DFT (r2SCAN) gives Rb2K5ZnSn (P-6m2, no. 187) a ΔHf of -0.07 eV per atom. DFT (PBEsol) gives CsHg2 (Imma, no. 74) (wavelength: 555, thickness: 10) a plasma energy (minimum over polarisation directions) of 2.69 eV, an intermediate-to-maximum principal plasma frequency ratio of 0.89, a power reflection coefficient at 555 nm of 35 %, a localized surface plasmon resonance quality factor −ε1/ε2 at 555 nm of 0.00, a CIE 1976 lightness (L*) of 65 and a CIELAB red–green component of -7.